## diamond cubic Si (Fd-3m), substitutional sulfur, charge state +2, free-carrier scattering neglected, defect concentration 1 × 10²⁰ cm⁻³
r2SCAN + T-matrix and Boltzmann transport results
remark: this method missed its lab check on dopants that give free carriers
mean phonon-defect scattering rate τ⁻¹ at 1 THz from the force-constant perturbation VK alone: 0.029 ns⁻¹
mean phonon-defect scattering rate τ⁻¹ at 1.5 THz from the force-constant perturbation VK alone: 0.16 ns⁻¹
mean phonon-defect scattering rate τ⁻¹ at 2 THz from the force-constant perturbation VK alone: 0.55 ns⁻¹
mean phonon-defect scattering rate τ⁻¹ at 3 THz from the force-constant perturbation VK alone: 4.0 ns⁻¹
mean phonon-defect scattering rate τ⁻¹ at 4 THz from the force-constant perturbation VK alone: 30 ns⁻¹
mean phonon-defect scattering rate τ⁻¹ at 6 THz from the force-constant perturbation VK alone: 36 ns⁻¹

## zinc-blende AlP (F-43m), Ta on Al's site, neutral, 2 unpaired electrons, 1e20 defects/cm³
PBEsol (partly with r2SCAN force constants) + T-matrix and Boltzmann transport results
remark: the same calculation in r2SCAN missed its lab check; leaves out scattering by the defect's spin or reorientation
mean phonon-defect scattering rate τ⁻¹ at 1 THz from the force-constant perturbation VK alone: 0.10 ns⁻¹
mean phonon-defect scattering rate τ⁻¹ at 1.5 THz from the force-constant perturbation VK alone: 0.62 ns⁻¹
mean phonon-defect scattering rate τ⁻¹ at 2 THz from the force-constant perturbation VK alone: 2.5 ns⁻¹
mean phonon-defect scattering rate τ⁻¹ at 3 THz from the force-constant perturbation VK alone: 39 ns⁻¹
mean phonon-defect scattering rate τ⁻¹ at 4 THz from the force-constant perturbation VK alone: 76 ns⁻¹
mean phonon-defect scattering rate τ⁻¹ at 6 THz from the force-constant perturbation VK alone: 47 ns⁻¹

## periclase (MgO), arsenic-for-oxygen substitution, defect conc. 1E20/cm3, q = +1, 2 unpaired e⁻, excl. free-carrier scattering
r2SCAN + T-matrix and Boltzmann transport results
remark: this method missed its lab check on dopants that give free carriers; the defect's scattering is probably a little low; leaves out scattering by the defect's spin or reorientation
mean phonon-defect scattering rate τ⁻¹ at 2 THz from the force-constant perturbation VK alone: 1.5 ns⁻¹
mean phonon-defect scattering rate τ⁻¹ at 3 THz from the force-constant perturbation VK alone: 9.8 ns⁻¹
mean phonon-defect scattering rate τ⁻¹ at 4 THz from the force-constant perturbation VK alone: 43 ns⁻¹
mean phonon-defect scattering rate τ⁻¹ at 6 THz from the force-constant perturbation VK alone: 300 ns⁻¹
mean phonon-defect scattering rate τ⁻¹ at 8 THz from the force-constant perturbation VK alone: 230 ns⁻¹
mean phonon-defect scattering rate τ⁻¹ at 12 THz from the force-constant perturbation VK alone: 270 ns⁻¹

## ZnInGaO4 (R3m), vanadium-for-gallium substitution, ordered model, q = +2, n_def = 1×10²⁰ cm⁻³, without phonon-carrier scattering
HSE06 (partly with r2SCAN force constants) + T-matrix and Boltzmann transport results
remark: the same calculation in r2SCAN missed its lab check on dopants that give free carriers; the defect's scattering is probably a little low; the real, disordered material conducts heat much less well
mean phonon-defect scattering rate τ⁻¹ at 0.5 THz from the force-constant perturbation VK alone: 0.013 ns⁻¹
mean phonon-defect scattering rate τ⁻¹ at 1 THz from the force-constant perturbation VK alone: 0.18 ns⁻¹
mean phonon-defect scattering rate τ⁻¹ at 1.5 THz from the force-constant perturbation VK alone: 0.80 ns⁻¹
mean phonon-defect scattering rate τ⁻¹ at 2 THz from the force-constant perturbation VK alone: 2.8 ns⁻¹
mean phonon-defect scattering rate τ⁻¹ at 3 THz from the force-constant perturbation VK alone: 35 ns⁻¹
mean phonon-defect scattering rate τ⁻¹ at 4 THz from the force-constant perturbation VK alone: 48 ns⁻¹